{"formula": "VTiTaN3", "sg": "P-6", "xc": "PBEsol+DMFT", "theoretical band-gap energy [eV]": 0.0}